Calculated properties

Crystal	Space group	Functional	Remark	Alloy formation enthalpy from the I4/mmm parent compounds CaZn2Si2 and CaZn2Ge2 [meV per atom]
CaZn2SiGe	Cmcm, orthorhombic	PET-MAD-S 1.6 (machine-learned potential)	doubtful: the cell and its end members may not have kept one structure	3.986